With optB88-vdW, we obtain for rock-salt NbC (Fm-3m) an electronic DOS in a window of about ±0.2 eV centered on the Fermi energy of 0.381 states/eV per atom, an average electron speed at the Fermi level of 7.847 10⁵ m/s, a shear modulus (VRH average) of 196.3 GPa, an E_VRH of 482.7 GPa, a c11 of 645.9 GPa and a c12 of 123.4 GPa. Measurements on NbC (Fm-3m) find a shear modulus of 188 GPa (B1, 300 K), a Young's modulus of 580 GPa, a C11 of 620 GPa (rock salt, single crystal) and a C12 of 200 GPa (rock salt, single crystal).
Calculations on RuNbO4 (Cmmm) with WC yield an atomic volume of 11.1 Å³ per atom.